Calculated properties

mBEEF run on Al₅Ir (#47) finished: density of states within about 0.2 eV of the Fermi level = 0.354 states/eV per atom
AM05 run on AlRh₃La₂ (#166) finished: density of states within about 0.2 eV of the Fermi level = 0.393 states/eV per atom
HSE run on YMoGe (P4/nmm) finished: density of states within about 0.2 eV of the Fermi level = 0.437 states/eV per atom, spin polarisation near the Fermi level = -43.77 %, largest spin moment on one atom = 0.197 μB
HSE run on GaCoMn₂ (#216), +3.6% equibiaxial strain in (001), other strain components zero finished: density of states within about 0.2 eV of the Fermi level = 0.520 states/eV per atom, spin polarisation near the Fermi level = -56.59 %, largest spin moment on one atom = 4.353 μB
r²SCAN+rVV10 run on VHf₂Se₄Te₂ (#156) finished: density of states within about 0.2 eV of the Fermi level = 0.303 states/eV per atom, spin polarisation near the Fermi level = 66.13 %, largest spin moment on one atom = 1.595 μB
HSEsol run on ZnAuNd₂Si₂ (#187) finished: density of states within about 0.2 eV of the Fermi level = 1.055 states/eV per atom, spin polarisation near the Fermi level = 92.35 %, largest spin moment on one atom = 3.520 μB
DFT-LDA run on BiLi₃Se₄ (#65) finished: density of states within about 0.2 eV of the Fermi level = 0.255 states/eV per atom
SCAN+rVV10 run on Al₃CoSc₃Ge₂ (#189), (101̄0) in-plane biaxial strain of +0.5% finished: density of states within about 0.2 eV of the Fermi level = 0.285 states/eV per atom, energy relative to the unstrained cell = 0.419 meV/atom, mean in-plane stress, positive in tension = 1.208 GPa